Calculated properties

Al<sub>6</sub>AsNSb<sub>4</sub> [P3m1, no. 156] by revPBE+D3(BJ) (remark: doubtful: it includes the strain energy of another functional's geometry) => energy relative to the composition-weighted average of Al<sub>3</sub>AsSb<sub>2</sub> and Al<sub>3</sub>NSb<sub>2</sub> in their P3m1 forms 27.48 meV per atom